First-principles data

formula	symmetry	method	result
C18H5F5	P-1	r2SCAN+rVV10 shifted to the HSE06 gap	reciprocal dispersive power 3.5
RbKBiF6	No. 163	r2SCAN meta-GGA	energy above the hull (EAH) 82 meV/atom; cohesion energy 3.62 eV atom⁻¹; volumetric mass density 3.81 g/cc; formation energy with SOC -2.539 eV atom⁻¹